Calculated properties

According to r²SCAN with semicore states, a Zn atom (bonded to 4 O at 1.85 to 2.05 Å) in low-density amorphous structure of InGaZnO₄ at 4.75 grams per cubic centimetre (defect-free quenched configuration #8) (remark: such values missed their lab check; a learned potential made the glass) has a QCC C_Q for Zn-67 of 31.5 MHz.